FeCoNi6 (space group Fm-3m); r2SCAN+rVV10; net magnetic moment μ 1.18 μB per atom